Calculated properties

r2SCAN+D4 predicts that rhombohedral ordered Rb0.5K0.5Ba0.5Sr0.5I3 (space group R3) (remark: doubtful: it includes the strain energy of another functional's geometry) has an enthalpy of mixing ΔH_mix from the R3 end members K2BaSrI6 and Rb2BaSrI6 of 1.709 meV/atom.